First-principles data

DFT (PBEsol) run on Sn2Si4C3Ge3 (space group Cm) finished: formation energy from the elements = 0.37 eV per atom
TPSS run on enargite-type copper(I) tetrathiophosphate, S(Cu) (q = 0) (site 2 of 2), pure-element reservoirs, 32-atom supercell (remark: doubtful: it includes the strain energy of another functional's geometry) finished: defect formation enthalpy ΔHf = 1.94 eV
r2SCAN meta-GGA run on AlInGa6Sb8 (space group F-43m) finished: density = 5.358 g/cc, nearest-neighbor distance averaged over all atoms = 2.671 Å, cell length a = 12.39 Å, mean Al–neighbor distance (4 nearest neighbors) = 2.688 Å, mean In–neighbor distance (4 nearest neighbors) = 2.772 Å
DFT (PBEsol) run on zinc-blende GaP (space group F-43m), (110) surface, 5.8 Å film (remark: doubtful: it includes the strain energy of another functional's geometry) finished: γ_surf = 0.93 J m⁻² [lab value: surface energy = 1.5 J/m² (single crystal, (110) face, indentation bend fracture)]
DFT-LDA run on plumbous fluoride, film with its surfaces parallel to the (001) planes, ≈8 Å thick, Pb → Cd substitution at the outermost Pb sites finished: ionisation energy = 7.59 eV
MACE-MPA-0 (machine-learned potential) run on ScBS2O (space group Cc) finished: ΘD (elastic) = 510.6 K
r2SCAN meta-GGA run on alpha-quartz silicon(IV) oxide(0001) slab, 7.3 Å thick layer finished: ionisation energy = 8.86 eV [lab value: SiO2 (amorphous): ionisation energy = 9.4 eV]
DFT-LDA run on Co2GeSi (space group P21), (100) surface, 8.9 Å film (remark: doubtful: it includes the strain energy of another functional's geometry) finished: γ_surf = 1.90 J m⁻²